Formula  Space group  Method  ΔE$_{f}$ [eV per atom]  expt.
MgTlH3  Pm-3m  PET-OMAD-S (machine-learned potential)  0.0  -
Ba3SnTi2O9  Cmmm  MACE-MPA-0+D3(BJ) (machine-learned potential)  -3.0  -
TaNbCN  Cm  MACE-MPA-0 (machine-learned potential)  -0.8  -
HfO$_{8}$Ti$_{2}$Zr  P-1, triclinic  SevenNet-0 (machine-learned potential)  -3.2  -
NiSb  F-43m, cubic  MACE-MPA-0 (machine-learned potential)  0.2  NiSb (NiAs type, P63/mmc): formation enthalpy = -66.2 kJ/mol (298 K)
C$_{4}$CoGd$_{2}$  Ibam, orthorhombic  PBE+U  -0.2  -
Cu$_{7}$Mo$_{3}$Ti$_{3}$  R3m, rhombohedral  r2SCAN  0.1  -
TaNb2N3  I4/mmm  PET-MAD-S 1.6 (machine-learned potential)  -1.1  -